First-principles data

compound  symmetry  system  method  remark  maximum zone-center phonon frequency (no LO-TO splitting) [cm⁻¹]
BaAs2Sb  C2/m  -  PBEsol  without LO-TO splitting  228
TiVGe  P4/nmm  -  HSE06  without LO-TO splitting  340
CdHgZn₂S₄  P4̄2m  shear strain of +5.4% between the [110] and [001] directions  Hartree-Fock+SOC  without LO-TO splitting  313
ZnZrO₃  R3̄  -  rigid-ion Morse (force field)  without LO-TO splitting  787